compound	space group	system	theory	remark	result
Ga2Ca2Sr (100)	I4/mmm	12.1 Å thick film	vdW-DF	doubtful: it includes the strain energy of another functional's geometry	specific surface energy 0.7 J/m²
AlZr4As (101)	P4/mcc	4.2 Å thick film	PET-OMAD-S (machine-learned potential)	-	specific surface energy 1.7 J/m²
ZnMgO2	P3m1	silver atom occupying a magnesium lattice site (site 2 of 3), substituted fraction x = 1/9	HSE06 hybrid DFT	-	calculated occupied-unoccupied gap 1.160 eV; total magnetic moment per cell 1 μB; largest on-site spin moment 0.423 μB
YTi6Sn4	R-3m	(10-11) surface, 4.8 Å film	HSE06 hybrid DFT	-	calculated band gap 0.0 eV
CuHf3 (110)	P4/mmm	8.8 Å thick film	HSE06 hybrid DFT	doubtful: it includes the strain energy of another functional's geometry	specific surface energy 1.9 J/m²
PdN2O6	P2_1/c	free-standing 2D crystal, 2-layer stack	DFT-LDA	-	conduction band minimum below the vacuum level 5.8 eV
Zr2N2Se	P6_3/mmc	silicon atom occupying a nitrogen lattice site, substituted fraction x = 1/16	HSE06 hybrid DFT	-	calculated largest energy gap near the Fermi level 0.514 eV; calculated occupied-unoccupied gap 0.132 eV; largest on-site spin moment 0.144 μB
Ba2CoNiGa4	P-1	-	r2SCAN meta-GGA	-	mean atomic volume 22 Å^3/atom